ordered Zn0.75Cd0.25F2 [Pm-3m] by PW91 → calculated band gap 3.0 eV
HfWNbC3 [P3m1] by PET-OMat-S (machine-learned potential) → shear modulus (Hill average) 176.2 GPa, Young's modulus (Hill average) 438.5 GPa, elastic constant C11 499.9 GPa, elastic constant C12 164.2 GPa, elastic constant C13 189.8 GPa, elastic constant C33 487.6 GPa
ordered Hf0.25Ti0.75O2 [P-4m2], ε_biax = +1% in the (100) plane by SevenNet-0+D3(BJ) (machine-learned potential) → energy relative to the unstrained cell 2.065 meV/atom, mean in-plane stress, positive in tension 2.655 GPa
Ba2CdHgSe4 [Pmn21] by MACE-MPA-0 (machine-learned potential) → shear modulus (Hill average) 15.06 GPa, Young's modulus (Hill average) 39.02 GPa, Poisson's ratio (Hill average) 0.295, longitudinal speed of sound in a polycrystal 2.964 km/s, transverse speed of sound in a polycrystal 1.598 km/s, elastic Debye temperature 167.7 K